Computed values

Mg<sub>3</sub>SnBr<sub>6</sub>Cl<sub>2</sub> (No. 164)
functional: r²SCAN+rVV10 with independent particles and G0W0's gap, where absorption reaches 1 per μm
remark: by direct transitions alone, 0.46 eV above the indirect gap
photon energy at which the absorption coefficient reaches 1 μm⁻¹: 5.17 eV

AsO2 (C2/c)
functional: r²SCAN with independent particles and G0W0's gap, where absorption reaches 1 per μm
remark: by direct transitions alone, 0.28 eV above the indirect gap
photon energy at which the absorption coefficient reaches 1 μm⁻¹: 4.36 eV

magnesium indium tin phosphide (MgIn<sub>2</sub>SnP<sub>4</sub>) (No. 31)
functional: r²SCAN+rVV10 with independent particles and r²SCAN+rVV10's gap, where absorption reaches 1 per μm
photon energy at which the absorption coefficient reaches 1 μm⁻¹: 1.62 eV

Na3Nb3O6(BO3)2 (P-62m)
functional: r²SCAN with independent particles and HSE06's gap, where absorption reaches 1 per μm
remark: 0.78 eV above the gap
photon energy at which the absorption coefficient reaches 1 μm⁻¹: 4.22 eV

tin tantalum oxide (Sn<sub>2</sub>Ta<sub>2</sub>O<sub>7</sub>) (No. 9)
functional: r²SCAN with independent particles and HSE06's gap, where absorption reaches 1 per μm
remark: by direct transitions alone, 0.14 eV above the indirect gap
photon energy at which the absorption coefficient reaches 1 μm⁻¹: 2.58 eV

NbOBrCl (No. 15), gap: HSE06, wavelength: 496, thickness: 500
functional: r²SCAN with independent particles and HSE06's gap, where absorption reaches 1 per μm
remark: 0.32 eV above the gap
photon energy at which the absorption coefficient reaches 1 μm⁻¹: 2.14 eV

HfGeTe<sub>4</sub> (No. 31)
functional: r²SCAN+rVV10 with independent particles and r²SCAN+rVV10's gap, where absorption reaches 1 per μm
remark: by direct transitions alone, 0.24 eV above the indirect gap
photon energy at which the absorption coefficient reaches 1 μm⁻¹: 0.94 eV

Sr7Ge2Te2S7 (P3m1)
functional: an independent-particle absorption spectrum (r²SCAN, shifted to HSE06's gap)
photon energy at which the absorption coefficient reaches 1 μm⁻¹: 1.09 eV
IPA optical dielectric constant: 10.34
static birefringence Δn (IPA): 0.207
long-wavelength refractive index (IPA): 3.22
polarization anisotropy of the absorption onset: 0.44 eV
computed optical absorption edge minus bandgap: 0.00 eV

chalcopyrite ZnSnAs<sub>2</sub>
functional: r²SCAN+rVV10 with independent particles and HSE06's gap, where absorption reaches 1 per μm
photon energy at which the absorption coefficient reaches 1 μm⁻¹: 0.82 eV

CsICl<sub>2</sub> (No. 166)
functional: r²SCAN+rVV10 with independent particles and HSE06's gap, where absorption reaches 1 per μm
remark: by direct transitions alone, 0.33 eV above the indirect gap
photon energy at which the absorption coefficient reaches 1 μm⁻¹: 3.60 eV

Sn<sub>3</sub>S<sub>2</sub>Br<sub>2</sub> (No. 12)
functional: r²SCAN+rVV10 with independent particles and HSE06's gap, where absorption reaches 1 per μm
remark: by direct transitions alone, 0.46 eV above the indirect gap
photon energy at which the absorption coefficient reaches 1 μm⁻¹: 1.82 eV

cesium copper arsenide (Cs<sub>2</sub>CuAs) (No. 63), gap: HSE06, wavelength: 589, thickness: 500
functional: r²SCAN with independent particles and HSE06's gap, where absorption reaches 1 per μm
remark: by direct transitions alone, 0.09 eV above the indirect gap
photon energy at which the absorption coefficient reaches 1 μm⁻¹: 1.81 eV

NbOClF (No. 5), gap: HSE06, wavelength: 459, thickness: 500
functional: r²SCAN+rVV10 with independent particles and HSE06's gap, where absorption reaches 1 per μm
remark: by direct transitions alone, 0.27 eV above the indirect gap
photon energy at which the absorption coefficient reaches 1 μm⁻¹: 2.00 eV

Na2SnI4 (C2/m), gap: HSE06, wavelength: 589, thickness: 500
functional: r²SCAN with independent particles and HSE06's gap, where absorption reaches 1 per μm
remark: by direct transitions alone, 0.04 eV above the indirect gap
photon energy at which the absorption coefficient reaches 1 μm⁻¹: 2.33 eV

ordered K<sub>2</sub>Se<sub>0.5</sub>S<sub>0.5</sub> (No. 123)
functional: r²SCAN with independent particles and HSE06's gap, where absorption reaches 1 per μm
photon energy at which the absorption coefficient reaches 1 μm⁻¹: 3.30 eV

indium tin chloride (InSn<sub>2</sub>Cl<sub>5</sub>) (No. 14), gap: HSE06, wavelength: 589, thickness: 500
functional: r²SCAN+rVV10 with independent particles and HSE06's gap, where absorption reaches 1 per μm
photon energy at which the absorption coefficient reaches 1 μm⁻¹: 3.47 eV

NaBr<sub>2</sub>(ClO<sub>2</sub>) (No. 5), gap: HSE06, wavelength: 589, thickness: 500
functional: r²SCAN with independent particles and HSE06's gap, where absorption reaches 1 per μm
remark: by direct transitions alone, 0.02 eV above the indirect gap
photon energy at which the absorption coefficient reaches 1 μm⁻¹: 2.73 eV

AgAlSn2P4 (I-4)
functional: r²SCAN+rVV10 with independent particles and HSE06's gap, where absorption reaches 1 per μm
photon energy at which the absorption coefficient reaches 1 μm⁻¹: 1.35 eV

MgGe<sub>2</sub>As<sub>2</sub>S<sub>2</sub> (No. 164), gap: HSE06, wavelength: 589, thickness: 500
functional: r²SCAN+rVV10 with independent particles and HSE06's gap, where absorption reaches 1 per μm
remark: by direct transitions alone, 0.18 eV above the indirect gap
photon energy at which the absorption coefficient reaches 1 μm⁻¹: 1.87 eV

potassium sodium copper arsenide (K<sub>2</sub>NaCu<sub>3</sub>As<sub>2</sub>) (No. 160), gap: HSE06, wavelength: 589, thickness: 500
functional: r²SCAN with independent particles and HSE06's gap, where absorption reaches 1 per μm
remark: by direct transitions alone, 0.07 eV above the indirect gap
photon energy at which the absorption coefficient reaches 1 μm⁻¹: 1.76 eV

BeInGaF4 (Pnma)
functional: r²SCAN with independent particles and HSE06's gap, where absorption reaches 1 per μm
remark: by direct transitions alone, 0.28 eV above the indirect gap
photon energy at which the absorption coefficient reaches 1 μm⁻¹: 3.03 eV

calcium cadmium oxide (CaCdO<sub>2</sub>) (No. 141)
functional: r²SCAN with independent particles and HSE06's gap, where absorption reaches 1 per μm
remark: by direct transitions alone, 1.01 eV above the indirect gap
photon energy at which the absorption coefficient reaches 1 μm⁻¹: 3.54 eV

sodium magnesium nitride (NaMgN) (No. 129)
functional: r²SCAN+rVV10 with independent particles and r²SCAN+rVV10's gap, where absorption reaches 1 per μm
remark: by direct transitions alone, 0.07 eV above the indirect gap
photon energy at which the absorption coefficient reaches 1 μm⁻¹: 1.48 eV

In2W2O7 (P-1)
functional: r²SCAN with independent particles and HSE06's gap, where absorption reaches 1 per μm
remark: by direct transitions alone, 0.11 eV above the indirect gap
photon energy at which the absorption coefficient reaches 1 μm⁻¹: 1.79 eV